tetragonal CdInGaSe4 (I-4)
functional: PBE
volumetric mass density: 5.121 g/cc
average nearest-neighbor distance: 2.518 Å
lattice constant a: 5.861 Å
c lattice constant: 11.57 Å
avg. distance from Ga to its 4 NNs: 2.458 Å
avg. distance from In to its 4 NNs: 2.642 Å

GeSiO4 (P21/c), (010) surface, 4.4 Å film
functional: HSE06@PBE
ionisation energy: 10.02 eV

trigonal B2NP(11-20) surface (P3m1), 5.8 Å film
functional: HSE06
calculated band gap: 1.63 eV

monoclinic TaTi2Se6 (C2/m), freestanding sheet, 2 layers
functional: rVV10
cleavage energy E_cl: 0.46 J/m^2

B1 indium(III) nitride, neutral O_{i}, 32-atom cell
functional: r²SCAN+D4
DOS within ~0.4 eV of E_F: 0.005 states/eV per atom

monoclinic CoPt2NiSi4 (Pm), Fe_{Ni}, 1 in 4
functional: PBEsol
DOS within ~0.4 eV of E_F: 0.268 states/eV per atom

monoclinic ordered WS1.5Se0.5 (P2/m), freestanding sheet, 2 layers
functional: PBE+D3(BJ)
ionisation energy: 5.47 eV

monoclinic CoNiGeSi(100) surface (P21), 9.0 Å film
functional: PW91
work function φ: 4.57 eV

rhombohedral KSn4P3O12 (R3c)
functional: LAK
reciprocal of the direction-averaged inverse hole effective mass: 2.139 m0

SrTe2O6 (Cmcm)
functional: r²SCAN+D4
mean clamped-ion dielectric constant: 4.109
orientationally averaged refractive index in the long-wavelength limit: 2.027

trigonal WTaS3Se (P3m1)
functional: LDA
DOS within ~0.4 eV of E_F: 0.342 states/eV per atom

cubic Ga4As3N (P-43m)
functional: PBEsol
bulk elastic modulus: 84 GPa